Calculated properties

formula & system & functional & remark & Zr 3d5/2 relative binding energy (substrate line set to zero) [eV] \\
\hline
ZrO2(001) (monoclinic, hydroxylated, bridging OH at 7.5 nm⁻²) & surface Zr atom (bonded to 6 O, and to Cl of the adsorbate; 1.1 Å below the adsorbate-free surface's top heavy atom) beside reacted SiMe3Cl (split into C3H9Si (on O) and Cl (on Zr)), at a coverage of 0.93/nm² & HSE06 ΔSCF on r²SCAN+rVV10 geometries & its lab check passed, but had no case like this; other products may be lower; less sure for a transition metal in a compound & -0.13 \\